{"compound": "Ti₂WNbSi₄ (titanium tungsten niobium silicide)", "space_group": "Pmm2", "method": "r²SCAN", "electronic DOS in a window of about ±0.4 eV centered on the Fermi energy [states/eV per atom]": 0.459}
{"compound": "TaNb₄N₅ (tantalum niobium nitride)", "space_group": "Amm2", "system": "C(N) (site 3 of 5), x_C = 20%", "method": "r²SCAN", "electronic DOS in a window of about ±0.4 eV centered on the Fermi energy [states/eV per atom]": 0.328}
{"compound": "RuCuAl₄ intermetallic", "space_group": "R3̄m", "system": "Al(Ru)×, calculated in a cell of 24 atoms", "method": "PBEsol", "electronic DOS in a window of about ±0.4 eV centered on the Fermi energy [states/eV per atom]": 0.401}
{"compound": "Mo₃ReS₈ (molybdenum rhenium sulfide)", "space_group": "Pmm2", "system": "I(S) (site 1 of 4), 1 in every 16 substituted", "method": "r²SCAN+rVV10", "remark": "doubtful", "electronic DOS in a window of about ±0.4 eV centered on the Fermi energy [states/eV per atom]": 0.172}